DFT results

At the r2SCAN+rVV10 level, Ti-site Fe (FeTi) in 1T-TiS₂ (space group P3̄m1, No. 164) (dopant: Fe, 25%) shows a lattice parameter a of 3.389 Å, a lattice constant c of 5.735 Å, a ⟨d_NN⟩ (dopant site, 6-fold coordination) of 2.386 Å and a change in cell volume per atom of -1.311 %.

At the OFR2 level, tetragonal Mg-Ru-Pt compound Mg₂RuPt₉ (space group P4/mmm, No. 123) shows a density of states within about 0.4 eV of the Fermi energy of 0.967 states/eV per atom.

At the HSE06 hybrid DFT level, a (001) film of Mn2Zn5 (about 10 Å thick ({11-23} on the underlying hexagonal axes)) (remark: not the ground state) shows a calculated band gap E_g of 0.00 eV.

According to HSE06 hybrid DFT, a neutral O vacancy (VO) in cubic Li₃BaTa₄O₁₂ (lithium barium tantalum oxide) (space group Im3̄, No. 204) (40-atom cell, chemical potentials of the pure elements) (remark: doubtful: it includes the strain energy of another functional's geometry) has a formation energy E_f of 6.73 eV.

According to r2SCAN meta-GGA, the (112̄0) surface of hexagonal Mg-Pd-Ga-Al compound Mg₄Pd₂GaAl (space group P6̄m2, No. 187) (10.9 Å thick film) has a surface energy σ of 1.20 J/m2.

At the HSE12s level, the (110) surface of cubic MgAgP (magnesium silver phosphide) (space group F4̄3m, No. 216) (4.3 Å thick film) (remark: doubtful: it includes the strain energy of another functional's geometry) shows a surface energy σ of 0.65 J/m2.

At the HISS level, the (001) surface of tetragonal LaCo₄B₄ (lanthanum cobalt boride) (space group P4₂/n, No. 86) (5.6 Å thick film) (remark: doubtful: it includes the strain energy of another functional's geometry) shows a surface energy σ of 2.80 J/m2.

According to HSE06 hybrid DFT, a neutral Ca vacancy (VCa) (site 3 of 3) in monoclinic Ba-Sr-Ca compound Ba₅Sr₂Ca₅ (space group C2/m, No. 12) (36-atom cell, chemical potentials of the pure elements) (remark: doubtful: it includes the strain energy of another functional's geometry) has a formation energy E_f of 0.74 eV.

At the r2SCAN meta-GGA level, a neutral Se vacancy (VSe) in orthorhombic Cu₂GeSeTe₂ (space group Cmc2₁, No. 36) (periodic cell with 36 atoms) shows a mean outward displacement of first-shell atoms from the defect site of 0.004 Å and a max. displacement of host atoms of 0.541 Å.

According to DFT (PBEsol), a neutral Zn interstitial (Znᵢ) in monoclinic Mg-Zn-Al compound Mg₆ZnAl (space group C2/m, No. 12) (periodic cell with 32 atoms) has a density of states within about 0.4 eV of the Fermi energy of 0.385 states/eV per atom.

According to TM, the (100) surface of monoclinic Ba₂SbSnP (space group P2₁/m, No. 11) (14.7 Å thick film) has a calculated minimum direct energy gap of 0.423 eV.

According to DFT-LDA, orthorhombic ZrCoSi (zirconium cobalt silicide) (space group Pnma, No. 62) has a density of states within about 0.4 eV of the Fermi energy of 0.720 states/eV per atom.